Calculated properties

## ditungsten nitride (W2N) in P63/mmc, H_{i}
r2SCAN results
H binding energy (one added atom): -0.22 eV
lattice volume expansion due to a single hydrogen interstitial: 1.2 Å^3
change in total cell magnetisation on addition of one hydrogen atom: 0.00 μ_B

## La3Mg3Ru2 in C2/m
r2SCAN results
ρ_calc: 5.57 g/cm3
signed distance to the hull of all other phases (positive above): 45 meV/atom
cohesive energy of the solid: 3.89 eV atom⁻¹
DOS at the Fermi level: 0.80 per eV per atom